Calculated properties

When a C(i) center in monoclinic O2Zr (charge +3, spin 1/2, about C1 symmetry, nucleus: Zr with 7 O at 2.02 to 2.37 Å, 4.56 Å from the atom with the most spin) is calculated with r2SCAN on HSE06 geometries (remark: this charge is never the stable one; the isotropic part is numerically unsure by about 3 MHz; the isotropic part lacks core polarization; in a test radical the isotropic part was over 25% off the all-electron value), the a_iso(⁹¹Zr) is -7.47 MHz.